DFT results

Within DFT (r2SCAN), Al2 Sc9 Zr1 (space group P4/mmm, #123) is found to have a cell parameter a of 4.464 Å and a unit-cell edge length c of 13.62 Å.
Within r²SCAN+D3(BJ)-ATM, the (110) surface plane of Ti1 V2 (space group I4/mmm, #139) (10.7 Å thick film) is found to have a work function of 4.69 eV.
Within hybrid DFT (HSE06), the (100) surface plane of K2 Na1 Nb1 O4 (space group I-4, #82) (14.3 Å thick film) is found to have an ionization potential (IP) of 6.53 eV.
Within PET-OMAD-S (machine-learned potential), Ge substituting for Sb (site 1 of 3) in Ga7P2As2Sb3 (space group Cm) (1 in 9) is found to have a substitution energy E_sub of 0.28 eV.
Within r²SCAN+SOC, the (10-10) surface plane of Al1 B6 Hf2 (space group P6/mmm, #191) (4.6 Å thick film) is found to have a work function of 4.26 eV.
Within hybrid DFT (HSE06), As1 Mn1 Ni14 (space group P4/mmm, #123) is found to have a largest local magnetic moment (spin contribution) of 3.953 Bohr magnetons.
Within hybrid DFT (HSE06), a Ni substitutional on Cu in Al1 Cu1 Pt2 (space group P4/mmm, #123) (sublattice concentration 1/8) is found to have a density of states N(E) averaged over approximately EF ± 0.4 eV of 0.202 states/eV per atom.
Within MS0, the (110) surface of NbW3Mo2 (space group Imma) (8.1 Å film) (remark: doubtful: it includes the strain energy of another functional's geometry) is found to have a specific surface energy of 3.66 J m-2.
Al8 C8 Si1 V15 (space group P3m1, #156) was studied in optB88-vdW, where its density of states N(E) averaged over approximately EF ± 0.4 eV equals 0.562 states/eV per atom.
Li substituting for Ag in LaAu4AgGa2 (space group R-3m) (1 in 4) was studied in r²SCAN+SOC (remark: doubtful), where its density of states N(E) averaged over approximately EF ± 0.4 eV equals 0.345 states/eV per atom.
Within DFT (r2SCAN), Hf substituting for Co in C15 NbCo2 (space group Fd-3m) (1 in 16) is found to have a substitution energy E_sub of 0.51 eV.
A S substitutional on N in C4 Hf3 N2 Zr3 (space group P-3m1, #164) (sublattice concentration 1/6) was studied in DFT (r2SCAN) (remark: doubtful), where its substitution energy E_sub equals 1.49 eV.
A neutral missing Br atom in Br2 F4 Rb2 Se1 (space group I4/mmm, #139) (periodic cell with 36 atoms) was studied in r²SCAN+D3(BJ)-ATM, where its total spin moment ms of the cell equals 1 Bohr magnetons and its largest local magnetic moment (spin contribution) equals 0.272 Bohr magnetons.
F6 Hg1 Mn1 (space group C2/m, #12) was studied in DFT (LDA), where its magnetic moment equals 0.38 μB/atom.
Within AM05, Mg1 Mo1 Se4 (space group P2/c, #13) is found to have a density of states N(E) averaged over approximately EF ± 0.4 eV of 0.469 states/eV per atom.
Within HSE12s, an Au substitutional on Pt in Mo1 Ni2 Pt1 (space group Pnma, #62) (sublattice concentration 1/8) is found to have a density of states N(E) averaged over approximately EF ± 0.4 eV of 0.520 states/eV per atom.